First-principles data

(1 0 1)-oriented La$_2$CaSe$_4$ surface (space group I$\bar{4}$2d), outermost layer half a layer of La, subsurface Se and Ca, from the bulk band edges by r2SCAN+rVV10 -> conduction band minimum below the vacuum level 2.2 eV
(0001)-oriented Cr$_2$S$_3$O$_{12}$ surface (space group R$\bar{3}$), outermost layer CrO$_3$, subsurface 3 O, from the bulk band edges by r2SCAN+U -> conduction band minimum below the vacuum level 5.1 eV
(0 1 0)-oriented BiYO$_3$ surface (space group Pnma), outermost layer half a layer of BiO, subsurface O, from the bulk band edges by HSE06 -> conduction band minimum below the vacuum level 1.3 eV
(1 1 1)-oriented TaCu$_3$Te$_4$ surface (space group P$\bar{4}$3m), outermost layer Ta, subsurface Te, from the bulk band edges by r2SCAN+rVV10 -> conduction band minimum below the vacuum level 2.9 eV
(2 0 1)-oriented C$_{12}$H$_{22}$CaO$_{14}$ surface (space group C2), outermost layer H (out of HO), subsurface O, HO (out of H$_3$O), H$_2$C$_2$, 2 H (out of H$_3$O), HC$_2$, O (out of HO) and O, from the bulk band edges by r2SCAN+rVV10 -> conduction band minimum below the vacuum level 2.3 eV
(1 0 2)-oriented ordered Mg$_{0.25}$Cd$_{0.75}$Te surface (space group I$\bar{4}$2m), outermost layer MgCd$_3$Te$_4$, subsurface MgCd$_3$Te$_4$, from the bulk band edges by r2SCAN+rVV10 -> conduction band minimum below the vacuum level 4.1 eV
(1 0 1)-oriented orthorhombic Ba$_2$SiO$_4$ surface, outermost layer 2 O, subsurface Ba, from the bulk band edges by HSE06 -> conduction band minimum below the vacuum level -0.6 eV
(0 1 0)-oriented La$_6$BO$_6$N$_3$ surface (space group Cmcm), outermost layer 2 O, subsurface LaN, from the bulk band edges by r2SCAN -> conduction band minimum below the vacuum level 2.9 eV
Sr3MoN4 (space group C2/c), (100) surface, ending in N over N and Sr, from the bulk band edges by HSE06 -> conduction band minimum below the vacuum level 1.9 eV
(1 0 1)-oriented AgCsO surface (space group I4/mmm), outermost layer half a layer of Cs, subsurface O, from the bulk band edges by HSE06 -> conduction band minimum below the vacuum level 0.7 eV
(10$\bar{1}$1)-oriented Mn$_2$Ba$_3$O$_8$ surface (space group R$\bar{3}$m), outermost layer half a layer of Ba, subsurface Ba and O, from the bulk band edges by HSE06 -> conduction band minimum below the vacuum level 1.1 eV
Pd3(AsO4)2 (space group P-1), (001) surface, ending in O over PdO, from the bulk band edges by r2SCAN -> conduction band minimum below the vacuum level 4.8 eV
(1 0 0)-oriented Ti$_3$Pb$_2$O$_8$ surface (space group C2/m), outermost layer Pb, subsurface O, from the bulk band edges by HSE06 -> conduction band minimum below the vacuum level 2.2 eV
(0001)-oriented Mg$_2$CaSb$_2$ surface (space group P$\bar{3}$m1), outermost layer Mg, subsurface Sb, from the bulk band edges by r2SCAN+rVV10 -> conduction band minimum below the vacuum level 2.7 eV
(10$\bar{1}$0)-oriented Pr$_2$O$_2$Se surface (space group P$\bar{3}$m1), outermost layer half a layer of Se, subsurface PrO, from the bulk band edges by HSE06 (remark: 4f levels left out) -> conduction band minimum below the vacuum level 2.8 eV
(1 1 $\bar{2}$)-oriented ordered Bi$_2$Se$_{0.5}$S$_{2.5}$ surface (space group C2/m), outermost layer Bi$_2$S$_2$, subsurface SeS, from the bulk band edges by HSE06 -> conduction band minimum below the vacuum level 4.4 eV
Ca3CoIrO6 (space group R-3c), (01-12) surface, ending in O over Ca, from the bulk band edges by HSE06 -> conduction band minimum below the vacuum level 4.0 eV
(1 1 1)-oriented double perovskite RuHoBa$_2$O$_6$ surface, outermost layer half a layer of Ho, subsurface BaO$_3$, from the bulk band edges by r2SCAN (remark: 4f levels left out) -> conduction band minimum below the vacuum level 1.5 eV
(11$\bar{2}$0)-oriented PtSr$_4$O$_6$ surface (space group R$\bar{3}$c), outermost layer 2 Sr, subsurface 2 O, from the bulk band edges by r2SCAN -> conduction band minimum below the vacuum level 0.6 eV
(0001)-oriented As$_2$Se$_2$S surface (space group R$\bar{3}$m), outermost layer Se, subsurface As, from the bulk band edges by HSE06 -> conduction band minimum below the vacuum level 4.5 eV
(1 1 0)-oriented WHgO$_4$ surface (space group C2/c), outermost layer half a layer of Hg, subsurface O, from the bulk band edges by HSE06 -> conduction band minimum below the vacuum level 4.2 eV
(0 1 0)-oriented Ga$_2$CaS$_4$ surface (space group Fddd), outermost layer S, subsurface 2 Ca, from the bulk band edges by r2SCAN -> conduction band minimum below the vacuum level 2.6 eV
(11$\bar{2}$0)-oriented ordered GeTe$_{0.875}$Se$_{0.125}$ surface (space group R3m), outermost layer half a layer of Ge$_2$Te$_4$, subsurface Ge, from the bulk band edges by r2SCAN+rVV10 -> conduction band minimum below the vacuum level 4.2 eV
(0001)-oriented Ba$_3$As$_2$O$_8$ surface (space group R$\bar{3}$m), outermost layer Ba, subsurface 3 O, from the bulk band edges by r2SCAN -> conduction band minimum below the vacuum level -0.3 eV